[r2SCAN+rVV10] rhombohedral Bi2Pb3Se6 (space group R-3m): density = 7.89 g/cm3, signed distance to the hull of all other phases (positive above) = 4 meV per atom, cohesive energy of the solid = 3.34 eV atom⁻¹